ordered Hg0.25Cd0.75S (R3m) by AM05 → hole eff. mass (directional harmonic avg.) 0.246 m0